a free-standing (101) film of 6 cation layers cut from tetragonal (P42/nmc) Hf0.5Zr0.5O2 (indexed on a 3.6 × 3.6 × 5.2 Å cell, Hf and Zr in alternate planes, bare, doped with 1 Sr for Hf and 1 O vacancy per 45 Å² cell, dopants in the second cation layer) was studied in LDA on r2SCAN+rVV10 geometries (remark: the same calculation in r2SCAN+rVV10 missed its lab check; the doped film is only metastable; the doped film is only metastable with the dopants in the middle), where its segregation energy from the film's middle (negative if favorable) equals -2.026 eV per Sr.